crystal  symmetry  system  functional  result  experimental value
α-PbO  P4/nmm  Ni substituting for Pb, 1 in 16  HSEsol  calculated widest gap near the Fermi level 2.082 eV; calculated gap between filled and empty levels 2.082 eV  undoped PbO (tetragonal, P4/nmm): band gap = 1.9 eV (indirect)
ScHfIrPd(110) surface  F-43m, no. 216  11.5 Å slab  MVS  work function 3.9 eV  -